Calculated properties

Task: estimate the r²SCAN+rVV10//rev-vdW-DF2 result for CHC* → CH* + C* on N-precovered Ir(111) (5.8 N/nm²) (cell cross-section 1.03 nm^2) (remark: the same calculation in rev-vdW-DF2 missed its lab check on clean surfaces' barriers).
Answer: reverse activation barrier from the separately adsorbed products 1.40 eV